low-density a-InGaZnO4 (ρ = 5.53 g/cm³), Ga atom (bonded to 5 O at 1.83 to 2.06 Å), sample 6, generated by quenching, no defect introduced by r²SCAN (remark: such values missed their lab check; a learned potential made the glass) => ⁷¹Ga C_Q -16.5 MHz, EFG tensor asymmetry 0.72